Computed values

monoclinic HfO2 (P21/c), C on O's site next to Ti on Hf's site, charge +2, at a 3-fold site of O, C1 symmetry, local vibrational mode: the only one by PBEsol at r²SCAN's lattice (remark: its lab check passed, but had no case like this) -> vibrational frequency in the harmonic approximation 898 1/cm
beta-Si3N4 (P63/m), Zn on Si's site, net spin 2 μB at charge 0 and 1 μB at charge -1 by HISS (remark: such values missed their lab check) -> PL band width W(0 K) for electron capture by the 0 state 0.64 eV
interstitial-type H defect near the boundary of non-crystalline Hf0.5Zr0.5O2 on non-crystalline SiO2, 0.1 Å into the amorphous Hf0.5Zr0.5O2 from interface 1, bonded to 1 O at charge +1, bonded to 1 Hf at charge -1 by DFT-r2SCAN (remark: one site in one model; one charge is only metastable; its depth differs with its charge; the same calculation in HSE06 missed its lab check) -> +1/0 CTL referenced to the VBM of amorphous Hf0.5Zr0.5O2 4.53 eV
Ni/Si-terminated NiSi(010) surface with an adsorbed NO layer (lattice constants b < a < c), 1.16 nm² cell by RPBE//rev-vdW-DF2 (remark: not checked against measurements; the surface itself rearranges) -> average chemisorption or physisorption energy per adsorbate at 8.7 per nm², negative if bound -1.23 eV, average chemisorption or physisorption energy per adsorbate at 10.4 per nm², negative if bound -1.06 eV
V_O defect in the vicinity of the polar-face 4H-SiC/nitrided SiO2 interface, 4.3 Å into the amorphous SiO2 from interface 2, the C face, (000-1), of 4H-SiC against nitrided SiO2, at a site bonded to 2 Si by DFT-HSE06 (remark: one site in one model) -> net spin moment, q = +2 0.00 μ_B, minimum Si–Si distance across the vacancy (q = +2) 5.37 Å
IGZO (ZnInGaO4) (R3m), Al_Ga center by DD-RSH-CAM (remark: not converged with the cell's size; a charge may not be stable; the carriers may be the host's own) -> PL band width W(300 K) for electron capture by the +1 state 0.73 eV
reaction SiFI(a) → SiI(a) + F(a) on RhSi(011) in the MnP structure with Si termination (axes b < a < c) by rev-vdW-DF2 -> F-Si bond length in the transition state (breaking bond) 2.11 Å, ν_imag of the transition state (magnitude, slab frozen) 110 1/cm, net atomic Bader charges summed over the adsorbate in the transition state -0.11 e, zero-point energy contribution to the forward activation barrier -0.03 eV
Cl atom loss from gaseous CrO2Cl2 to form CrO2Cl by PBE0-D3(BJ)//ωB97X-D3(BJ) (remark: not checked against measurements; the double hybrid and the other functionals disagree) -> 0 K bond dissociation energy 2.91 eV
additional ruthenium atom in an amorphous SiOCN matrix containing 11% hydrogen, Fermi level at mid-gap by DFT-r2SCAN (remark: not checked against measurements; the glass is a bond-switching model) -> lowest-energy charge state 0.00 e
bare NiSi(010), in the setting Pnma, whose b is the shortest axis versus amorphous SiO2 with 4.1 OH per nm², initial uptake of MoCl5 after the inhibitor aniline (100 Pa; a layer with a one-molecule gap in each cell wherever it stays), precursor at 10 Pa by transition-state theory on r²SCAN+rVV10 (no better than guessing on published processes) (remark: this method missed its lab check on sticking probabilities; first steps on ideal surfaces, not a film's selectivity; one patch of a glass that a learned potential made; the slab has a lower form; this approach missed its lab check on selectivity; uptake on NiSi(010) is rough; uptake on SiO2 may be too low) -> base-10 logarithm of the NiSi(010)-to-SiO2 uptake rate ratio at 250 °C 1.0, base-10 logarithm of the NiSi(010)-to-SiO2 uptake rate ratio at 400 °C 1.8, base-10 logarithm of the NiSi(010)-to-SiO2 uptake rate ratio at 550 °C 2.2
Ir(PF3)3* → Ir(PF3)2* + PF3* on Si-terminated IrSi(011) (lattice parameters b < a < c) by optB88-vdW//rev-vdW-DF2 (remark: the same calculation in rev-vdW-DF2 missed its lab check; the saddle has no imaginary mode on a rigid slab) -> forward barrier E_a,fwd, referenced to the adsorbed reactant 0.74 eV
RuHOF3/Ru(0001) by RPBE//rev-vdW-DF2 (remark: the same calculation in rev-vdW-DF2 missed its lab check) -> formation energy taking Ru(s), HF(g), H2O(g) and H2(g) as the reference states 1.16 eV